| Compound | System | Functional | Remark | Reaction enthalpy at 298 K [kJ/mol] |
|---|---|---|---|---|
| the gas-phase ligand exchange ZrHF3 + AlH3 → ZrH2F2 + AlH2F | - | r2SCAN-D4//ωB97X-D3(BJ) | not checked against measurements | 48.7 |
| homogeneous gas-phase protolytic reaction between WCl<sub>6</sub> and PH<sub>3</sub> producing W(PH<sub>2</sub>)Cl<sub>5</sub> and HCl | - | PW6B95-D3(BJ)//ωB97X-D3(BJ) | the same calculation in ωB97M-V missed its lab check on transition metals' reaction enthalpies | 52.9 |
| the gas-phase protolysis WHCl5 + H2 → WH2Cl4 + HCl | - | CCSD(T)//ωB97X-D3(BJ) | the same calculation in ωB97M-V missed its lab check on transition metals' reaction enthalpies | 13.4 |
| gas-phase oxidative addition Ru(PhEt) + SiHCl3 → RuH(SiCl3)(PhEt) | PhEt: ethylbenzene | PW6B95-D3(BJ)//ωB97X-D3(BJ) (ωB97X-V for some structures) | the same calculation in ωB97M-V missed its lab check on transition metals' reaction enthalpies; an atom bridges the metal and another atom in the product | -256.2 |
| the gas-phase ligand exchange TiH2F2 + BH3 → TiH3F + BH2F | - | r2SCAN-D4//ωB97X-D3(BJ) | not checked against measurements | 92.3 |
| the gas-phase ligand exchange MoH2Cl2 + AlH3 → MoH3Cl + AlH2Cl | - | r2SCAN-D4//ωB97X-D3(BJ) | not checked against measurements | -11.7 |
| homogeneous gas-phase protolytic reaction between MoOCl<sub>2</sub>F<sub>2</sub> and HF producing MoOClF<sub>3</sub> and HCl | - | PW6B95-D3(BJ)//ωB97X-D3(BJ) | the same calculation in ωB97M-V missed its lab check on transition metals' reaction enthalpies | -12.0 |